Relaxed structures from a DFT study of an Al vacancy near the interface of Al2O3 on Al0.25Ga0.75N(0001)

They can include metastable forms and reference structures, such as a clean host or a free molecule. Learned potentials proposed many of the starting structures, and made any amorphous part.

A periodic cell (Al141Ga112H8N150O158, net moment 3 μB), relaxed in HSE06:
569
Lattice="11.037 11.47 0 -11.92 11.47 0 -0.3357 -0.4538 23.5157" pbc="T T T"
N -8.426 12.361 0.002
N 3.045 12.358 0.019
N -6.342 14.669 0.006
N 5.131 14.651 0.046
N 0.352 21.565 0.049
N 2.531 4.009 0.097
N -0.53 4.793 0.119
N -3.638 5.494 0.073
N 0.8 10.093 0.066
N 2.084 15.472 0.121
N -0.972 16.268 0.119
N -4.079 16.972 0.068
N 0.345 1.678 0.178
N 4.708 6.295 0.205
N -4.557 8.592 0.187
N 6.917 8.597 0.189
N -7.526 9.331 0.238
N -0.088 13.155 0.205
N -3.2 13.871 0.154
N 8.277 13.868 0.157
N 4.267 17.763 0.208
N 1.733 7.084 0.283
N -1.439 7.843 0.328
N 3.943 9.332 0.256
N -2.363 10.921 0.326
N 9.11 10.923 0.33
N -5.373 11.623 0.278
N 6.088 11.636 0.323
N 1.291 18.558 0.289
N -1.882 19.319 0.327
Al -6.725 12.936 0.643
Ga -8.911 10.631 0.712
Al 4.727 12.931 0.73
Ga -9.74 13.65 0.662
Ga 1.738 13.652 0.727
Ga -4.572 15.197 0.682
Ga 6.902 15.189 0.689
Ga -1.007 3.004 0.753
Ga 1.221 5.255 0.803
Ga -1.91 5.999 0.81
Ga -4.942 6.763 0.782
Al 3.483 7.577 0.849
Ga 2.563 10.627 0.761
Ga -0.523 11.341 0.808
Ga -1.447 14.479 0.754
Ga -7.604 15.937 0.757
Ga 3.874 15.936 0.769
Ga 0.778 16.729 0.808
Ga -2.351 17.475 0.808
Ga -5.384 18.238 0.781
Ga -0.968 22.811 0.805
Ga 0.353 8.355 0.854
Ga -2.812 9.094 0.898
Ga 8.662 9.095 0.9
Al -5.813 9.837 0.854
Al 5.66 9.838 0.864
Al -3.637 12.188 0.877
Al 7.835 12.19 0.884
Al 3.045 19.049 0.851
Ga -0.09 19.829 0.856
N 1.95 2.35 2.596
N -8.997 10.429 2.637
N -6.483 12.945 2.553
N -0.986 2.974 2.708
N 4.31 4.497 2.72
N -4.96 6.797 2.738
N 6.517 6.802 2.737
N 3.392 7.565 2.736
N -5.817 9.888 2.745
N 2.546 10.671 2.723
N 4.721 12.865 2.676
N 1.706 13.642 2.703
N -1.409 14.443 2.707
N -4.518 15.21 2.684
N 6.944 15.198 2.69
N 3.866 15.958 2.729
N 2.959 19.022 2.739
N 1.229 5.319 2.758
N -1.873 6.014 2.766
N 0.387 8.314 2.796
N -2.756 9.09 2.816
N 8.715 9.09 2.818
N 5.652 9.892 2.751
N -0.53 11.373 2.751
N 10.931 11.369 2.752
N -3.665 12.148 2.758
N 7.789 12.153 2.763
N 0.792 16.775 2.761
N -2.313 17.485 2.764
N -0.066 19.771 2.798
Ga 3.862 9.37 3.35
Al 6.051 11.654 3.341
Al 2.994 12.403 3.338
Ga -6.282 14.702 3.339
Ga 5.187 14.663 3.322
Ga 2.101 15.448 3.347
Ga 0.316 1.681 3.385
Ga 2.556 4.016 3.369
Ga -0.535 4.748 3.382
Ga -3.652 5.502 3.359
Ga 4.748 6.292 3.354
Al 1.675 7.056 3.377
Ga -1.413 7.805 3.384
Ga -4.523 8.572 3.408
Ga 6.944 8.581 3.408
Ga -7.582 9.349 3.378
Ga 0.806 10.12 3.4
Ga -2.306 10.885 3.395
Ga 9.144 10.887 3.398
Al -5.385 11.621 3.363
Ga -0.081 13.171 3.355
Ga -3.19 13.948 3.352
Ga 8.274 13.948 3.357
Ga -0.976 16.219 3.382
Ga -4.09 16.981 3.36
Ga 4.31 17.746 3.356
Al 1.236 18.517 3.378
Ga -1.865 19.273 3.387
Ga 0.318 21.583 3.431
N -5.398 11.644 5.246
N 6.074 11.648 5.242
N 0.296 1.72 5.324
N -2.704 2.477 5.316
N 2.538 3.983 5.305
N -0.556 4.706 5.342
N -3.672 5.543 5.314
N -6.687 6.311 5.314
N 4.789 6.313 5.311
N 1.66 7.038 5.276
N -1.447 7.838 5.335
N -7.64 9.379 5.311
N 3.835 9.387 5.301
N 0.822 10.128 5.345
N -2.307 10.838 5.348
N 9.166 10.838 5.35
N 2.958 12.367 5.256
N -0.133 13.192 5.314
N -3.142 13.946 5.312
N -6.28 14.687 5.281
N 5.198 14.683 5.281
N 2.098 15.446 5.3
N -0.998 16.177 5.342
N -4.114 17.014 5.313
N 1.219 18.504 5.278
N -1.893 19.305 5.338
N -4.494 8.562 5.359
N 6.983 8.562 5.359
N -10.669 10.119 5.358
N -8.533 12.36 5.435
Ga 2.097 2.184 5.94
Ga -4.07 3.734 5.92
Ga 4.314 4.504 5.9
Ga -1.878 6.026 5.923
Al -4.952 6.805 5.913
Al 6.525 6.805 5.911
Ga -8.053 7.576 5.922
Ga 3.425 7.582 5.917
Ga 0.344 8.329 5.939
Al -2.747 9.085 5.933
Al 8.729 9.085 5.935
Ga -5.851 9.869 5.926
Ga 5.627 9.868 5.915
Al -8.936 10.63 5.932
Al 2.547 10.632 5.926
Ga -3.637 12.151 5.929
Ga 7.838 12.15 5.928
Ga -6.771 12.893 5.882
Ga 4.729 12.899 5.902
Ga 1.651 13.662 5.946
Al -1.421 14.428 5.946
Ga -4.51 15.201 5.919
Ga 3.874 15.974 5.893
Ga -2.321 17.494 5.925
Ga -0.102 19.79 5.945
Ga -0.095 -0.081 5.978
Al -0.983 2.96 5.953
Ga 1.217 5.256 5.955
Ga -0.533 11.39 5.964
Ga 0.777 16.722 5.951
N 4.267 4.496 7.838
N -4.947 6.807 7.8
N 6.53 6.807 7.799
N -2.727 9.099 7.829
N 8.75 9.099 7.831
N -8.921 10.585 7.845
N 2.565 10.608 7.826
N 3.826 15.964 7.834
N -0.062 -0.051 7.931
N 2.043 2.239 7.94
N -0.987 2.907 7.863
N -4.045 3.701 7.872
N 1.248 5.23 7.93
N -1.863 6.013 7.865
N -8.047 7.616 7.874
N 3.431 7.623 7.87
N 0.346 8.317 7.887
N -5.895 9.875 7.87
N 5.583 9.877 7.863
N -0.499 11.42 7.922
N -3.634 12.175 7.886
N 7.839 12.176 7.887
N -6.749 12.919 7.86
N 4.716 12.916 7.853
N 1.615 13.698 7.924
N -1.423 14.375 7.858
N -4.483 15.172 7.871
N 0.807 16.695 7.928
N -2.305 17.481 7.866
N -0.099 19.78 7.892
Ga -6.721 6.296 8.417
Ga 4.756 6.298 8.416
Ga -4.518 8.618 8.441
Ga 6.958 8.618 8.439
Ga -6.294 14.703 8.441
Ga 5.183 14.705 8.44
Al 0.327 1.692 8.549
Al -2.733 2.45 8.462
Al 2.567 3.97 8.484
Ga -0.573 4.719 8.507
Ga -3.639 5.523 8.469
Ga 1.677 7.055 8.509
Ga -1.422 7.794 8.505
Al -7.624 9.373 8.476
Al 3.855 9.379 8.469
Ga -10.673 10.09 8.545
Ga 0.808 10.096 8.537
Ga -2.284 10.887 8.501
Ga 9.191 10.886 8.505
Ga -5.421 11.665 8.504
Ga 6.057 11.662 8.502
Ga -8.528 12.39 8.481
Ga 2.952 12.392 8.51
Al -0.113 13.16 8.543
Al -3.173 13.92 8.46
Al 2.129 15.44 8.48
Ga -1.015 16.188 8.505
Ga -4.082 16.992 8.468
Ga 1.236 18.521 8.511
Ga -1.866 19.261 8.508
N -2.704 2.471 10.345
N -6.709 6.277 10.337
N 4.769 6.28 10.336
N -3.143 13.942 10.343
N 2.652 3.984 10.396
N -3.668 5.537 10.418
N -4.538 8.697 10.375
N 6.937 8.699 10.374
N -7.622 9.411 10.373
N 3.853 9.415 10.366
N -2.262 10.884 10.448
N -6.316 14.743 10.379
N 5.161 14.74 10.377
N 2.21 15.45 10.392
N -4.11 17.007 10.417
N 0.3 1.681 10.501
N -0.604 4.7 10.478
N 1.694 7.029 10.483
N -1.416 7.76 10.453
N -10.632 10.042 10.51
N 0.851 10.044 10.502
N 9.212 10.884 10.452
N -5.456 11.676 10.468
N 6.018 11.677 10.464
N -8.553 12.361 10.47
N 2.925 12.362 10.48
N -0.138 13.153 10.495
N -1.045 16.169 10.476
N 1.252 18.497 10.485
N -1.86 19.229 10.455
Ga -4.075 3.717 10.917
Ga 1.234 5.2 10.893
Ga -4.516 15.186 10.917
Ga 0.792 16.669 10.892
Al -1.022 2.933 11.044
Al 4.383 4.562 10.988
Ga -4.974 6.867 10.96
Ga 6.504 6.867 10.96
Ga -7.983 7.596 10.974
Ga 3.496 7.598 10.971
Ga -2.73 9.108 11
Ga 8.746 9.107 11.001
Al -5.883 9.908 10.989
Al 5.593 9.908 10.987
Ga -6.8 12.983 11.018
Ga 4.681 12.984 11.027
Al -1.463 14.403 11.042
Al 3.941 16.031 10.987
Ga 2.087 2.227 11.057
Ga 0.34 8.256 11.145
Al -8.925 10.604 11.105
Al 2.553 10.602 11.11
Ga -3.637 12.16 11.056
Ga 7.839 12.159 11.057
Ga 1.643 13.7 11.065
Ga -0.102 19.725 11.147
Ga -1.94 6.011 11.171
Ga -11.98 11.287 11.186
Ga -0.5 11.287 11.182
Ga -2.383 17.48 11.171
H -3.59 12.193 12.595
H 7.872 12.19 12.598
O 1.152 4.989 12.723
O -4.872 7.348 12.725
O 6.606 7.35 12.724
O -6.142 9.906 12.73
O 5.334 9.908 12.727
O 0.713 16.459 12.722
O -7.596 7.478 12.775
O 3.883 7.481 12.773
O -2.403 8.96 12.822
O -7.179 13.49 12.843
O 4.299 13.491 12.846
O -4.582 14.837 12.75
O 6.895 14.838 12.75
O -7.181 16.231 12.754
O 4.295 16.229 12.753
O -2.845 20.429 12.823
O -1.073 2.977 12.87
O -8.885 10.789 12.905
O 2.593 10.788 12.907
O -1.513 14.447 12.868
O 1.88 2.425 12.987
O -2.472 6.114 13.007
O 0.238 7.874 13.048
O -0.237 10.727 12.989
O 1.438 13.897 12.989
O -2.914 17.583 13.006
O -0.203 19.343 13.05
O -0.682 22.198 12.993
Al -3.314 7.649 13.557
Al -6.227 14.85 13.625
Al 5.252 14.851 13.627
Al -3.756 19.118 13.557
Al 0.517 3.554 13.662
Al -6.15 8.293 13.693
Al 5.328 8.295 13.693
Al -3.162 14.318 13.748
Al 0.072 15.029 13.666
Al -2.721 2.85 13.75
Al 3.998 6.041 13.797
Al 0.837 6.371 13.786
Al -7.311 10.734 13.831
Al 4.167 10.735 13.833
Al 3.557 17.509 13.798
Al 0.397 17.84 13.786
Al -0.897 9.194 13.944
Al -1.339 20.664 13.945
Al -8.59 13.626 13.979
Al 2.887 13.629 13.983
Al -10.334 11.152 14.188
Al 1.143 11.152 14.189
O -0.366 5.364 14.603
O 2.414 6.169 14.647
O -3.222 12.749 14.624
O 8.257 12.749 14.623
O -0.806 16.828 14.6
O 1.972 17.637 14.649
Al -2.145 5.707 14.795
O -4.506 8.561 14.753
O 6.973 8.562 14.753
O -6.368 11.868 14.814
O 5.11 11.869 14.815
O -7.764 14.991 14.846
O 3.715 14.992 14.847
Al -2.586 17.175 14.792
O -6.369 6.779 14.914
O 5.11 6.781 14.913
O -7.23 9.305 14.865
O 4.25 9.307 14.865
O -1.885 7.603 14.99
O -8.811 12.153 14.992
O 2.667 12.154 14.992
O -2.892 15.425 15.049
O -2.323 19.07 14.988
O 0.449 0.798 15.068
O -2.451 3.956 15.051
O 0.752 9.647 15.124
O -1.992 10.195 15.114
O 9.486 10.194 15.116
O 0.006 12.268 15.067
O -5.221 14.379 15.082
O 6.258 14.379 15.082
O 0.312 21.117 15.123
Al -1.745 11.916 15.261
Al 9.734 11.916 15.259
O 0.841 3.352 15.398
Al -4.867 12.552 15.432
Al 6.611 12.553 15.433
O 0.402 14.821 15.4
O -3.953 5.851 15.535
O -4.393 17.322 15.532
Al -3.461 9.539 15.836
Al 8.016 9.541 15.838
Al -4.962 7.239 16.006
Al 6.516 7.24 16.005
Al -3.972 4.137 16.182
Al -4.413 15.607 16.18
Al -0.118 4.742 16.327
Al -0.558 16.21 16.328
Al 2.361 6.345 16.418
O -4.197 11.008 16.402
O 7.279 11.008 16.404
Al -7.398 12.22 16.351
Al 4.08 12.221 16.353
Al 1.919 17.813 16.419
Al 0.554 1.931 16.556
Al -7.445 9.024 16.552
Al 4.033 9.028 16.554
Al 0.113 13.4 16.558
Al -7.561 15.324 16.587
Al 3.916 15.324 16.589
O -8.96 8.095 16.73
O 2.518 8.097 16.729
O -1.162 1.285 16.779
O -1.729 5.692 16.822
Al 0.992 9.106 16.772
O -1.603 12.754 16.781
O -2.17 17.161 16.821
Al 0.55 20.574 16.77
O 0.748 6.136 16.873
Al -1.833 7.471 16.91
O 0.305 17.607 16.871
Al -2.272 18.941 16.905
O -3.489 8.175 16.98
O -5.761 12.798 17.033
O 5.717 12.802 17.032
O -3.929 19.644 16.978
O -8.096 13.73 17.137
O 3.381 13.73 17.137
O -6.166 7.944 17.221
O 5.315 7.949 17.22
O -5.985 15.884 17.229
O 5.493 15.88 17.232
O 3.273 5.108 17.287
O -0.669 8.774 17.302
O -7.522 10.655 17.295
O 3.955 10.659 17.297
O 2.832 16.579 17.289
O -1.11 20.243 17.3
O -0.201 3.412 17.553
O -0.644 14.882 17.554
O -2.983 3.702 17.667
O -3.425 15.172 17.666
Al -4.748 11.75 17.925
Al 6.727 11.752 17.926
Al -1.864 2.384 17.951
O -10.407 12.799 18
O 1.071 12.799 18.001
Al -2.305 13.854 17.952
O -9.911 9.803 18.358
O 1.565 9.803 18.361
Al -2.398 5.244 18.558
O -3.428 12.572 18.646
O 8.049 12.573 18.646
Al -2.837 16.714 18.556
Al -8.655 13.706 18.812
Al 2.82 13.703 18.813
O -1.753 7.115 18.864
Al -6.412 7.58 18.943
Al 5.066 7.59 18.941
O -2.192 18.59 18.863
Al -1.197 9.209 18.975
Al -6.03 16.024 19.049
Al -1.647 20.672 18.974
O -5.573 10.7 19.082
O 5.9 10.708 19.087
Al -10.405 11.381 19.093
Al 1.081 11.384 19.101
Al 5.446 16.013 19.052
O 2.105 3.593 19.223
Al 2.928 5.224 19.237
O -2.792 10.017 19.219
O 8.679 10.018 19.218
Al -7.392 10.565 19.203
Al 4.081 10.57 19.212
O -0.633 10.924 19.185
O 1.662 15.062 19.218
Al 2.484 16.689 19.244
O -1.079 22.389 19.178
Al 0.273 3.365 19.335
O 4.649 5.926 19.293
O -7.737 8.728 19.263
O 3.739 8.734 19.263
Al -0.167 14.836 19.337
O 4.207 17.388 19.301
O 1.683 6.564 19.357
O 1.242 18.033 19.358
O -0.923 2.061 19.48
O -0.839 4.843 19.496
Al 1.942 8.367 19.526
O -8.519 11.993 19.468
O 2.953 11.994 19.471
O -1.367 13.535 19.483
O -7.135 14.673 19.528
O 4.342 14.664 19.533
O -1.278 16.315 19.497
Al 1.501 19.836 19.522
O -3.952 5.115 19.577
Al -2.075 11.862 19.566
Al 9.401 11.86 19.564
O -4.389 16.593 19.571
Al -0.186 6.573 19.692
Al -4.368 9.599 19.723
Al 7.103 9.608 19.73
Al -0.627 18.044 19.693
O -4.988 8.011 19.808
O 6.486 8.019 19.812
O 0.117 8.428 19.957
O -0.325 19.9 19.956
O -10.339 11.122 21.008
O 1.14 11.122 21.02
O 0.539 3.53 21.215
O 3.047 5.046 21.166
O -7.496 10.527 21.181
O 3.977 10.531 21.191
O -5.209 13.481 21.214
O 6.265 13.473 21.228
O 0.1 15.001 21.22
O 2.6 16.508 21.175
O -9.434 8.589 21.34
O 2.044 8.587 21.346
O -2.638 11.996 21.291
O 8.842 11.997 21.291
O -8.521 13.672 21.416
O 2.957 13.671 21.43
Al -6.696 14.339 21.406
Al 4.776 14.325 21.419
O 5.345 16.147 21.427
O -6.13 16.163 21.413
O -2.55 3.764 21.48
Al -3.895 5.041 21.516
O -0.669 6.284 21.457
O -4.246 9.669 21.494
O 7.225 9.678 21.5
Al -8.738 11.844 21.51
O -2.991 15.24 21.479
Al -4.334 16.52 21.511
O -1.113 17.759 21.458
O -3.465 6.838 21.608
O -6.658 7.551 21.596
O 4.815 7.562 21.601
O -1.459 9.193 21.626
Al 0.471 9.517 21.63
Al 2.736 11.844 21.55
O -3.91 18.317 21.607
O -1.908 20.666 21.619
Al 0.024 20.985 21.616
Al 2.237 3.563 21.727
Al -0.893 4.463 21.716
Al -1.333 15.937 21.716
Al -4.857 7.986 21.756
Al 6.616 7.995 21.758
Al -3.595 13.511 21.772
Al 7.881 13.507 21.776
Al 1.793 15.026 21.752
Al 4.464 5.818 21.853
Al -7.808 8.916 21.887
Al 3.663 8.925 21.904
Al 4.022 17.279 21.856
Al -1.855 7.455 22.017
Al -2.735 10.391 22.022
Al 8.738 10.394 22.026
Al -2.3 18.93 22.016
H -0.029 1.193 22.675
H -0.43 12.68 22.702
H 1.367 6.656 22.78
H -5.649 11.114 22.773
H 5.781 11.162 22.815
H 0.926 18.129 22.786
